DFT results

Bi3InSe6 [R3m] | r2SCAN shifted to the HSE06 gap + SOC | calculated absorption onset energy minus bandgap: 0.13 eV | direct absorption onset at α = 10 μm⁻¹: 1.47 eV | α_dir(589 nm): 45 per μm | ideal solar conversion efficiency of a 0.5 micron thick PV cell without phonon-assisted absorption: 7.6 %
OsIBr₃ [Cc, monoclinic] | r2SCAN+rVV10 shifted to the HSE06 gap | calculated absorption onset energy minus bandgap: 0.07 eV | direct absorption onset at α = 10 μm⁻¹: 1.01 eV | α_dir(589 nm): 25 per μm | ideal solar conversion efficiency of a 0.5 micron thick PV cell without phonon-assisted absorption: 28.5 %
BaTe [P63/mmc] | r2SCAN+rVV10 shifted to the HSE06 gap | calculated absorption onset energy minus bandgap: 0.35 eV | direct absorption onset at α = 10 μm⁻¹: 2.90 eV | α_dir(589 nm): 0.00 per μm | ideal solar conversion efficiency of a 0.5 micron thick PV cell without phonon-assisted absorption: 12.5 %
potassium rhodium telluride (KRhTe₂) [R3̄m, rhombohedral] | r2SCAN+rVV10 shifted to the HSE06 gap | calculated absorption onset energy minus bandgap: 0.34 eV | direct absorption onset at α = 10 μm⁻¹: 1.61 eV | α_dir(589 nm): 57 per μm | ideal solar conversion efficiency of a 0.5 micron thick PV cell without phonon-assisted absorption: 22.7 %
calcium cadmium oxide (Ca₂Cd₃O₅) [C2/m, monoclinic] | r2SCAN shifted to the HSE06 gap | calculated absorption onset energy minus bandgap: 0.92 eV | direct absorption onset at α = 10 μm⁻¹: 3.70 eV | α_dir(589 nm): 0.00 per μm | ideal solar conversion efficiency of a 0.5 micron thick PV cell without phonon-assisted absorption: 2.1 %
sodium europium niobium phosphide (Na₅EuNbP₄) [Cc, monoclinic] | r2SCAN shifted to the HSE06 gap | calculated absorption onset energy minus bandgap: 0.17 eV | direct absorption onset at α = 10 μm⁻¹: 1.71 eV | α_dir(589 nm): 8.4 per μm | ideal solar conversion efficiency of a 0.5 micron thick PV cell without phonon-assisted absorption: 27.5 %
Cu2ZnGeTe2S2 [C2] | r2SCAN shifted to the HSE06 gap | calculated absorption onset energy minus bandgap: 0.04 eV | direct absorption onset at α = 10 μm⁻¹: 1.76 eV | α_dir(589 nm): 19 per μm | ideal solar conversion efficiency of a 0.5 micron thick PV cell without phonon-assisted absorption: 30.3 %
C₂₆H₃₀N₈NiS₄ [P1̄, triclinic] | r2SCAN+rVV10 shifted to the HSE06 gap | calculated absorption onset energy minus bandgap: 0.20 eV | direct absorption onset at α = 10 μm⁻¹: 2.64 eV | α_dir(589 nm): 0.00 per μm | ideal solar conversion efficiency of a 0.5 micron thick PV cell without phonon-assisted absorption: 6.4 %
YCu₂ScO₂Se₂ [P4mm, tetragonal] | r2SCAN shifted to the HSE06 gap | calculated absorption onset energy minus bandgap: 0.15 eV | direct absorption onset at α = 10 μm⁻¹: 2.86 eV | α_dir(589 nm): 0.00 per μm | ideal solar conversion efficiency of a 0.5 micron thick PV cell without phonon-assisted absorption: 14.1 %
RbLi2OsCl8 [P-1] | r2SCAN+rVV10 shifted to the HSE06 gap | calculated absorption onset energy minus bandgap: 0.00 eV | direct absorption onset at α = 10 μm⁻¹: 1.86 eV | α_dir(589 nm): 21 per μm | ideal solar conversion efficiency of a 0.5 micron thick PV cell without phonon-assisted absorption: 29.0 %
C14H15N5O6 [Pc] | r2SCAN+rVV10 shifted to the HSE06 gap | calculated absorption onset energy minus bandgap: 0.09 eV | direct absorption onset at α = 10 μm⁻¹: 2.70 eV | α_dir(589 nm): 0.00 per μm | ideal solar conversion efficiency of a 0.5 micron thick PV cell without phonon-assisted absorption: 7.8 %
magnesium thorium selenide (MgThSe₃) [Cmcm, orthorhombic] | r2SCAN shifted to the HSE06 gap | calculated absorption onset energy minus bandgap: 1.07 eV | direct absorption onset at α = 10 μm⁻¹: 3.01 eV | α_dir(589 nm): 0.012 per μm | ideal solar conversion efficiency of a 0.5 micron thick PV cell without phonon-assisted absorption: 6.2 %
manganese iridium sulfide (Mn₂IrS₄) [P4₁22, tetragonal] | r2SCAN shifted to the HSE06 gap | calculated absorption onset energy minus bandgap: 0.13 eV | direct absorption onset at α = 10 μm⁻¹: 1.01 eV | α_dir(589 nm): 24 per μm | ideal solar conversion efficiency of a 0.5 micron thick PV cell without phonon-assisted absorption: 23.7 %
potassium actinium plutonium sulfide (K₃AcPu₂S₆) [C2/m, monoclinic] | r2SCAN+rVV10 shifted to the HSE06 gap | calculated absorption onset energy minus bandgap: 0.47 eV | direct absorption onset at α = 10 μm⁻¹: 3.84 eV | α_dir(589 nm): 0.00 per μm | ideal solar conversion efficiency of a 0.5 micron thick PV cell without phonon-assisted absorption: 7.2 %
barium magnesium tin sulfide (Ba₂MgSnS₅) [Cmc2₁, orthorhombic] | r2SCAN+rVV10 shifted to the HSE06 gap | calculated absorption onset energy minus bandgap: 0.23 eV | direct absorption onset at α = 10 μm⁻¹: 3.91 eV | α_dir(589 nm): 2.7 per μm | ideal solar conversion efficiency of a 0.5 micron thick PV cell without phonon-assisted absorption: 25.4 %
mercury palladium sulfide (HgPdS₂) [C2/c, monoclinic] | r2SCAN+rVV10 shifted to the HSE06 gap | calculated absorption onset energy minus bandgap: 0.60 eV | direct absorption onset at α = 10 μm⁻¹: 2.87 eV | α_dir(589 nm): 0.00 per μm | ideal solar conversion efficiency of a 0.5 micron thick PV cell without phonon-assisted absorption: 9.1 %
lithium terbium telluride (LiTbTe₂) [P3̄m1, trigonal] | r2SCAN+rVV10 shifted to the HSE06 gap (remark: 4f levels left out) | calculated absorption onset energy minus bandgap: 0.84 eV | direct absorption onset at α = 10 μm⁻¹: 2.46 eV | α_dir(589 nm): 0.00 per μm | ideal solar conversion efficiency of a 0.5 micron thick PV cell without phonon-assisted absorption: 9.2 %
rubidium dysprosium holmium selenide (Rb₄DyHo₃Se₈) [R3̄m, rhombohedral] | r2SCAN+rVV10 shifted to the HSE06 gap (remark: 4f levels left out) | calculated absorption onset energy minus bandgap: 0.78 eV | direct absorption onset at α = 10 μm⁻¹: 3.56 eV | α_dir(589 nm): 0.00 per μm | ideal solar conversion efficiency of a 0.5 micron thick PV cell without phonon-assisted absorption: 1.0 %
barium selenide (BaSe₂) [C2/c, monoclinic] | r2SCAN+rVV10 shifted to the HSE06 gap | calculated absorption onset energy minus bandgap: 0.33 eV | direct absorption onset at α = 10 μm⁻¹: 2.24 eV | α_dir(589 nm): 2.4 per μm | ideal solar conversion efficiency of a 0.5 micron thick PV cell without phonon-assisted absorption: 19.1 %
Rb2SrU2S7 [I4/mmm] | r2SCAN+rVV10 shifted to the HSE06 gap | calculated absorption onset energy minus bandgap: 0.20 eV | direct absorption onset at α = 10 μm⁻¹: 2.37 eV | α_dir(589 nm): 0.81 per μm | ideal solar conversion efficiency of a 0.5 micron thick PV cell without phonon-assisted absorption: 19.4 %
Ba₆Bi₂AsN [P2₁/c, monoclinic] | r2SCAN+rVV10 shifted to the HSE06 gap | calculated absorption onset energy minus bandgap: 0.30 eV | direct absorption onset at α = 10 μm⁻¹: 1.97 eV | α_dir(589 nm): 15 per μm | ideal solar conversion efficiency of a 0.5 micron thick PV cell without phonon-assisted absorption: 25.8 %
sodium thallium rhodium fluoride (Na₂Tl₃RhF₉) [P3̄m1, trigonal] | r2SCAN shifted to the HSE06 gap | calculated absorption onset energy minus bandgap: 0.04 eV | direct absorption onset at α = 10 μm⁻¹: 0.84 eV | α_dir(589 nm): 0.94 per μm | ideal solar conversion efficiency of a 0.5 micron thick PV cell without phonon-assisted absorption: 20.8 %
barium gallium nitride (Ba₃GaN₃) [P6₃/m, hexagonal] | r2SCAN shifted to the HSE06 gap | calculated absorption onset energy minus bandgap: 0.44 eV | direct absorption onset at α = 10 μm⁻¹: 2.18 eV | α_dir(589 nm): 8.2 per μm | ideal solar conversion efficiency of a 0.5 micron thick PV cell without phonon-assisted absorption: 20.2 %
cesium yttrium scandium telluride (Cs₃YSc₂Te₆) [C2/m, monoclinic] | r2SCAN+rVV10 shifted to the HSE06 gap | calculated absorption onset energy minus bandgap: 0.71 eV | direct absorption onset at α = 10 μm⁻¹: 2.50 eV | α_dir(589 nm): 0.00 per μm | ideal solar conversion efficiency of a 0.5 micron thick PV cell without phonon-assisted absorption: 9.8 %